Calculated properties

MnPd₇ (Fm3̄m) / r²SCAN / 11 component of the elastic stiffness tensor in Voigt notation 222 GPa / 12 component of the elastic stiffness tensor in Voigt notation 152 GPa / 44 component of the elastic stiffness tensor in Voigt notation 80.1 GPa
Ag2MgInTe4 (I-4) / r²SCAN+rVV10 / 16 component of the elastic stiffness tensor in Voigt notation 0.4 GPa
ordered CuTe₀.₅Se₀.₂₅S₀.₂₅ (I4̄2m) / r²SCAN / 11 component of the elastic stiffness tensor in Voigt notation 82.4 GPa / 12 component of the elastic stiffness tensor in Voigt notation 68.3 GPa / 13 component of the elastic stiffness tensor in Voigt notation 66.4 GPa / 33 component of the elastic stiffness tensor in Voigt notation 91.4 GPa / 44 component of the elastic stiffness tensor in Voigt notation 22.2 GPa / 66 component of the elastic stiffness tensor in Voigt notation 23.1 GPa
AgBiIn₄Se₈ (R3m) / r²SCAN+rVV10 / 11 component of the elastic stiffness tensor in Voigt notation 83.6 GPa / 12 component of the elastic stiffness tensor in Voigt notation 48.0 GPa / 13 component of the elastic stiffness tensor in Voigt notation 45.9 GPa / 33 component of the elastic stiffness tensor in Voigt notation 87.5 GPa / 44 component of the elastic stiffness tensor in Voigt notation 12.2 GPa / 14 component of the elastic stiffness tensor in Voigt notation 8.7 GPa
LaMg₁₁Rh (C2/m) / r²SCAN / 11 component of the elastic stiffness tensor in Voigt notation 80.0 GPa / 12 component of the elastic stiffness tensor in Voigt notation 29.3 GPa / 13 component of the elastic stiffness tensor in Voigt notation 22.9 GPa / 22 component of the elastic stiffness tensor in Voigt notation 74.2 GPa / 23 component of the elastic stiffness tensor in Voigt notation 39.1 GPa / 33 component of the elastic stiffness tensor in Voigt notation 79.3 GPa
ScHfPd₂Al₄ (Amm2) / r²SCAN / 44 component of the elastic stiffness tensor in Voigt notation 58.9 GPa / 55 component of the elastic stiffness tensor in Voigt notation 72.7 GPa / 66 component of the elastic stiffness tensor in Voigt notation 107 GPa
Mg₃Au₄Al₇ (C2/m) / r²SCAN / 44 component of the elastic stiffness tensor in Voigt notation 49.6 GPa / 55 component of the elastic stiffness tensor in Voigt notation 28.1 GPa / 66 component of the elastic stiffness tensor in Voigt notation 32.1 GPa / 15 component of the elastic stiffness tensor in Voigt notation -7.5 GPa / 25 component of the elastic stiffness tensor in Voigt notation 2.2 GPa / 35 component of the elastic stiffness tensor in Voigt notation -10.9 GPa
Na₂ReBr₆ (sodium hexabromorhenate(IV)) (R3̄) / r²SCAN+rVV10 / 11 component of the elastic stiffness tensor in Voigt notation 33.9 GPa / 12 component of the elastic stiffness tensor in Voigt notation 12.1 GPa / 13 component of the elastic stiffness tensor in Voigt notation 7.4 GPa / 33 component of the elastic stiffness tensor in Voigt notation 20.3 GPa / 44 component of the elastic stiffness tensor in Voigt notation 7.4 GPa / 14 component of the elastic stiffness tensor in Voigt notation 0.3 GPa
Ba₂Mg₃Ge₄ (C2/m) / r²SCAN / 11 component of the elastic stiffness tensor in Voigt notation 78.6 GPa / 12 component of the elastic stiffness tensor in Voigt notation 25.3 GPa / 13 component of the elastic stiffness tensor in Voigt notation 25.1 GPa / 22 component of the elastic stiffness tensor in Voigt notation 102 GPa / 23 component of the elastic stiffness tensor in Voigt notation 20.9 GPa / 33 component of the elastic stiffness tensor in Voigt notation 104 GPa
Cs₂Mo₃O₁₀ (C2/c) / r²SCAN / 11 component of the elastic stiffness tensor in Voigt notation 27.9 GPa / 12 component of the elastic stiffness tensor in Voigt notation 15.6 GPa / 13 component of the elastic stiffness tensor in Voigt notation 19.3 GPa / 22 component of the elastic stiffness tensor in Voigt notation 27.5 GPa / 23 component of the elastic stiffness tensor in Voigt notation 14.9 GPa / 33 component of the elastic stiffness tensor in Voigt notation 42.5 GPa
CaH4As2O8 (P-1) / r²SCAN / 44 component of the elastic stiffness tensor in Voigt notation 28.0 GPa / 55 component of the elastic stiffness tensor in Voigt notation 34.3 GPa / 66 component of the elastic stiffness tensor in Voigt notation 26.9 GPa / 14 component of the elastic stiffness tensor in Voigt notation 0.7 GPa / 15 component of the elastic stiffness tensor in Voigt notation -2.3 GPa / 16 component of the elastic stiffness tensor in Voigt notation 3.8 GPa
ordered W₀.₅Mo₀.₅Te₂ (Cm) / r²SCAN+rVV10 / 11 component of the elastic stiffness tensor in Voigt notation 30.7 GPa / 12 component of the elastic stiffness tensor in Voigt notation 18.4 GPa / 13 component of the elastic stiffness tensor in Voigt notation 22.3 GPa / 22 component of the elastic stiffness tensor in Voigt notation 117 GPa / 23 component of the elastic stiffness tensor in Voigt notation 42.1 GPa / 33 component of the elastic stiffness tensor in Voigt notation 148 GPa